First-principles data

| Compound | System | Method | Remark | log10 of the uptake rate ratio of W(110) to Si3N4 at 250 °C | log10 of the uptake rate ratio of W(110) to Si3N4 at 400 °C | log10 of the uptake rate ratio of W(110) to Si3N4 at 550 °C |
|---|---|---|---|---|---|---|
| bare W(110) versus amorphous Si3N4 with 4.3 NH2 and 4.3 NH per nm² | initial uptake of MoCl5 after the inhibitor pyrrole (100 Pa; a full layer wherever it stays), precursor at 10 Pa | transition-state theory on r²SCAN+rVV10 (no better than guessing on published processes) | this method missed its lab check on sticking probabilities; first steps on ideal surfaces, not a film's selectivity; one patch of a glass that a learned potential made; the slab has a lower form; this approach missed its lab check on selectivity; uptake on Si3N4 is rough; uptake on W(110) is rough | 0.0 | 0.1 | 0.5 |